Calculated properties

| Crystal | Space group | System | Functional | Remark | Result |
|---|---|---|---|---|---|
| WMo | Cmme, no. 67 | (110) surface plane, film thickness 5.1 Å | DFT (PBEsol) | - | mean nearest-neighbour distance 2.496 Å; slab thickness d between the centres of the outermost atoms 3.479 Å; shortest interatomic distance d_min 2.479 Å |
| Pb4SSeTe2 | C2/m, no. 12 | (010) surface plane, film thickness 6.6 Å | DFT (PBEsol) | - | mean nearest-neighbour distance 2.941 Å; slab thickness d between the centres of the outermost atoms 4.601 Å; shortest interatomic distance d_min 2.784 Å |
| CuAl2-type Ta2Ni | - | (101) surface plane, film thickness 3.8 Å | DFT (PBE) | - | mean nearest-neighbour distance 2.519 Å; slab thickness d between the centres of the outermost atoms 2.198 Å; shortest interatomic distance d_min 2.483 Å |
| MnSb | P63/mmc | (10-10) surface, 3.4 Å film | DFT (PBEsol) | - | mean nearest-neighbour distance 2.642 Å; slab thickness d between the centres of the outermost atoms 2.076 Å; shortest interatomic distance d_min 2.642 Å |
| K5Cl4Br | R-3m, no. 166 | (11-20) surface plane, film thickness 6.8 Å | DFT (PBE) | - | mean nearest-neighbour distance 3.150 Å; slab thickness d between the centres of the outermost atoms 4.791 Å; shortest interatomic distance d_min 3.110 Å |
| PbCdTe2 | R3m, no. 160 | atomically thin sheet, layer count 2 | r2SCAN+D3(BJ) | - | mean nearest-neighbour distance 2.881 Å; thickness between the outermost atoms 13.95 Å; average spacing between adjacent layers 8.606 Å |
| PtPdGeSi | P21/m, no. 11 | (010) surface plane, film thickness 3.6 Å | DFT (PBEsol) | - | mean nearest-neighbour distance 2.404 Å; slab thickness d between the centres of the outermost atoms 3.000 Å; shortest interatomic distance d_min 2.364 Å |
| YSc2In2N5 | Immm, no. 71 | (010) surface plane, film thickness 4.7 Å | DFT (PBEsol) | - | mean nearest-neighbour distance 2.229 Å; slab thickness d between the centres of the outermost atoms 2.651 Å; shortest interatomic distance d_min 2.130 Å |
| GaP | - | (110)-oriented slab, ~12 Å thick, outermost P replaced by As | DFT (PBE) | - | mean nearest-neighbour distance 2.375 Å; thickness between the outermost atoms 10.46 Å; first-neighbor distance from a substitutional site to the film's host atoms 2.420 Å |
| GaAlN2 | Pmc21, no. 26 | (010) surface plane, film thickness 16.3 Å | DFT (PBEsol) | - | mean nearest-neighbour distance 1.881 Å; slab thickness d between the centres of the outermost atoms 14.40 Å; shortest interatomic distance d_min 1.809 Å |
| B1 LaSe | - | (110) surface plane, film thickness 10.6 Å | DFT (LDA) | - | mean nearest-neighbour distance 2.934 Å; slab thickness d between the centres of the outermost atoms 8.578 Å; shortest interatomic distance d_min 2.856 Å |
| MgCrO4 | I41/amd | (110) surface, 7.0 Å film | DFT (r2SCAN) | doubtful | mean nearest-neighbour distance 1.724 Å; slab thickness d between the centres of the outermost atoms 6.609 Å; shortest interatomic distance d_min 1.660 Å |